DFT results

Within PBEsol on r2SCAN geometries, Cu_i in amorphous Ru$_{70}$Ta$_{30}$ (inserted into the largest voids, then relaxed, average over sites) (remark: the same calculation in r2SCAN missed its lab check; a learned potential made the glass; single hops understate the barrier to diffusion) is found to have a migration barrier of the lowest-energy single hop, relative to its starting site of 1.43 eV.
Rh_i in amorphous W$_{2}$C (inserted into the largest voids, then relaxed, average over sites) was studied in PBEsol on r2SCAN geometries (remark: the same calculation in r2SCAN missed its lab check; a learned potential made the glass; the glass settled further at some sites; other atoms move most in some hops; single hops understate the barrier to diffusion), where its migration barrier of the lowest-energy single hop, relative to its starting site equals 2.26 eV and its solution energy at the saddle point of the lowest-barrier hop, relative to bulk Rh equals 2.49 eV.
W_i in amorphous Ti$_{42}$Si$_{8}$N$_{50}$ (inserted into the largest voids, then relaxed, average over sites) was studied in PBEsol on r2SCAN geometries (remark: the same calculation in r2SCAN missed its lab check; a learned potential made the glass; the glass settled further at some sites; single hops understate the barrier to diffusion), where its migration barrier of the lowest-energy single hop, relative to its starting site equals 1.62 eV and its solution energy at the saddle point of the lowest-barrier hop, relative to bulk W equals 2.17 eV.
Sn_i in amorphous Cu$_{50}$Ta$_{50}$ (inserted into the largest voids, then relaxed, average over sites) was studied in r²SCAN (remark: this method missed its lab check; a learned potential made the glass; other atoms move most in some hops; single hops understate the barrier to diffusion), where its migration barrier of the lowest-energy single hop, relative to its starting site equals 1.24 eV.
Ru_i in amorphous Ru$_{70}$Ta$_{30}$ (inserted into the largest voids, then relaxed, average over sites) was studied in r²SCAN (remark: this method missed its lab check; a learned potential made the glass; other atoms move most in some hops; single hops understate the barrier to diffusion), where its migration barrier of the lowest-energy single hop, relative to its starting site equals 1.75 eV.
Within r²SCAN, an extra Re atom in amorphous TiN (relaxed from the largest voids, mean over sites) (remark: this method missed its lab check; a learned potential made the glass; the glass settled further at some sites; some hops don't start from their lowest state; single hops understate the barrier to diffusion) is found to have a migration barrier of the lowest-energy single hop, relative to its starting site of 2.37 eV and a solution energy at the saddle point of the lowest-barrier hop, relative to bulk Re of 3.91 eV.
Within RPBE on r2SCAN geometries, Cu_i in amorphous W$_{64}$B$_{20}$N$_{16}$ (inserted into the largest voids, then relaxed, average over sites) (remark: the same calculation in r2SCAN missed its lab check; a learned potential made the glass; single hops understate the barrier to diffusion) is found to have a migration barrier of the lowest-energy single hop, relative to its starting site of 1.55 eV and a solution energy at the saddle point of the lowest-barrier hop, relative to bulk Cu of 2.56 eV.
Within RPBE on r2SCAN geometries, Ti_i in amorphous Ta$_{2}$N (inserted into the largest voids, then relaxed, average over sites) (remark: the same calculation in r2SCAN missed its lab check; a learned potential made the glass; the glass settled further at some sites; single hops understate the barrier to diffusion) is found to have a migration barrier of the lowest-energy single hop, relative to its starting site of 1.32 eV and a solution energy at the saddle point of the lowest-barrier hop, relative to bulk Ti of 0.64 eV.